Computed values

NdMn2O5 (Pbam), at 600 K; r²SCAN+U; κ<sub>L</sub> along a: 4.9 W/mK; lattice thermal conductivity along [010]: 6.3 W/mK; c-axis phonon thermal conductivity k<sub>ph</sub>: 7.4 W/mK
Hf<sub>2</sub>SeS<sub>3</sub> (P-3m1); r²SCAN and r²SCAN+rVV10; high-frequency dielectric constant ε<sub>∞</sub>: 8.00; ε<sub>ion</sub>: 18.8; refr. index: 2.83; birefringence Δn: 0.829; reflectivity below the band gap: 0.228; electronic polarizability: 23.2 Å³ per formula unit
monoclinic Sr<sub>2</sub>ScSbO<sub>6</sub>, conduction-band electrons; HSE06 + spin-orbit coupling; max. power factor/τ (T = 300 K): 9.2 ×10¹⁰ W/(m K² s); max. power factor/τ (T = 600 K): 29 ×10¹⁰ W/(m K² s); max. power factor/τ (T = 900 K): 51 ×10¹⁰ W/(m K² s)
CsTiF<sub>4</sub> (P4/nmm); r²SCAN+U; specific heat capacity at constant volume c<sub>V</sub> (T = 298 K): 0.506 kJ/(kg K)
Sr<sub>3</sub>Al<sub>4</sub>O<sub>9</sub> (P-1), at a temperature of 300 K; r2SCAN; grain-interior phonon thermal conductivity parallel to a at 100 nm grain size: 2.0 W/mK; κ<sub>L</sub> along b in a single 100 nm grain: 2.4 W/mK; intragrain lattice thermal conductivity along c for a grain size of 100 nm: 2.4 W/mK
CoIn<sub>2</sub>GeO<sub>6</sub> (R3); r²SCAN+U; root-mean-square displacement of Co along one axis at 298 K: 0.071 angstrom; root-mean-square displacement of In along one axis at 298 K: 0.064 angstrom; root-mean-square displacement of Ge along one axis at 298 K: 0.059 angstrom; root-mean-square displacement of O along one axis at 298 K: 0.073 angstrom
Ca(OH)Cl (P6<sub>3</sub>mc); r2SCAN; cell volume per atom: 15.9 Å3/atom
La<sub>3</sub>NbO<sub>7</sub> (Cmcm), inner-shell 3d5/2 electrons of Nb atoms; HSE06; binding energy with respect to the top of the valence band: 203.21 eV
SrMgNiF<sub>6</sub> (P-31c); r²SCAN+U; strontium phonon band centre: 137 cm^-1; magnesium phonon band centre: 355 cm^-1; nickel phonon band centre: 238 cm^-1; fluorine phonon band centre: 287 cm^-1
NH<sub>4</sub>(HF)<sub>4</sub>F (I4<sub>1</sub>/a); r²SCAN+rVV10; frequency of the highest phonon mode: 3444 cm^-1; maximum ω<sub>LO</sub>(Γ): 3444 cm^-1; centroid of the phonon DOS: 1082 cm^-1; Θ<sub>D</sub> from the first moment of the phonon DOS: 2075 K; largest phonon DOS gap: 1209 cm^-1; ZPE: 201.2 meV atom⁻¹
TlScTe<sub>2</sub> (R-3m); r²SCAN+rVV10; cell volume per atom: 31.1 Å3/atom
ordered WSe<sub>1.5</sub>S<sub>0.5</sub> (P-6m2), at a temperature of 300 K; r²SCAN+rVV10; κ<sub>lat</sub>: 52 W/mK; lattice thermal conductivity without isotope scattering: 61 W/mK; κ<sub>L</sub> at 100 nm grain size: 18 W/mK; lattice heat diffusivity: 28 mm²/s; isochoric volumetric heat capacity: 1.88 MJ/(m³ K); anharmonic phonon line width in % of frequency (heat-capacity-weighted average): 0.19
ordered FeTe<sub>0.25</sub>Se<sub>0.75</sub> (Amm2); r²SCAN+rVV10; rms displacement of Fe along the a axis at 298 K: 0.099 angstrom; rms vibrational amplitude of Fe in the b direction at 298 K: 0.100 angstrom; rms displacement of Fe along c at 298 K: 0.136 angstrom; rms displacement of Te along the a axis at 298 K: 0.107 angstrom; rms vibrational amplitude of Te in the b direction at 298 K: 0.114 angstrom; rms displacement of Te along c at 298 K: 0.111 angstrom
TaMn<sub>2</sub>B<sub>4</sub> (Immm); r2SCAN; dν/dP of the highest-wavenumber mode: 3.6 cm-1/GPa; mode gamma of the highest-energy phonon: 1.18; smallest Gruneisen parameter of phonon modes at 50 cm-1 and above: 0.74; bulk modulus B: 262 GPa
Ba4TeSe3 (Pmmm), electrons; HSE06 + spin-orbit coupling; S (600 K, doping 1e+18 cm⁻³): -582 μV/K; S (600 K, doping 1e+19 cm⁻³): -385 μV/K; S (600 K, doping 1e+20 cm⁻³): -196 μV/K; S (600 K, doping 1e+21 cm⁻³): -60 μV/K
Ba(BrO<sub>3</sub>)<sub>2</sub>·H<sub>2</sub>O (C2/c), conduction-band electrons; HSE06 + spin-orbit coupling; S (600 K, doping 1e+18 cm⁻³): -707 μV/K; S (600 K, doping 1e+19 cm⁻³): -509 μV/K; S (600 K, doping 1e+20 cm⁻³): -312 μV/K; S (600 K, doping 1e+21 cm⁻³): -123 μV/K
In<sub>2</sub>GeS (I-42d), free holes; HSE06 + spin-orbit coupling; S (900 K, doping 1e+18 cm⁻³): -68 μV/K; S (900 K, doping 1e+19 cm⁻³): 547 μV/K; S (900 K, doping 1e+20 cm⁻³): 386 μV/K; S (900 K, doping 1e+21 cm⁻³): 194 μV/K
BaErCuS<sub>3</sub> (Cmcm); r2SCAN; static dielectric constant: 14.2
Sr<sub>3</sub>Al<sub>2</sub>WO<sub>9</sub> (P-3m1); r2SCAN; averaged Sr self-IFC: 124 N/m; averaged Al self-IFC: 287 N/m; averaged W self-IFC: 693 N/m; averaged O self-IFC: 225 N/m
AgP2O6 (Cmcm); r2SCAN; specific heat capacity at constant volume c<sub>V</sub> (T = 298 K): 0.546 kJ/(kg K)
BaAg<sub>2</sub>SiSe<sub>3</sub>S (Cm); r2SCAN; powder SHG coefficient: 7.69 pm/V; largest second-harmonic generation d coefficient for all-parallel polarisations: 13.3 pm/V; nonlinear optical Miller delta δ<sub>M</sub>: 0.049 pm/V
Se<sub>2</sub>F (P1); r²SCAN and r²SCAN+rVV10; high-frequency dielectric constant ε<sub>∞</sub>: 7.23; ε<sub>ion</sub>: 5.88; refr. index: 2.69; birefringence Δn: 1.419; reflectivity below the band gap: 0.210; electronic polarizability: 10.7 Å³ per formula unit
Ca3Al2N4 (C2/c), electrons; r²SCAN + spin-orbit coupling; S (600 K, doping 1e+18 cm⁻³): -623 μV/K; S (600 K, doping 1e+19 cm⁻³): -425 μV/K; S (600 K, doping 1e+20 cm⁻³): -232 μV/K; S (600 K, doping 1e+21 cm⁻³): -78 μV/K
BaMnF<sub>5</sub> (P2<sub>1</sub>2<sub>1</sub>2<sub>1</sub>); r²SCAN+U; specific heat capacity at constant volume c<sub>V</sub> (T = 298 K): 0.522 kJ/(kg K)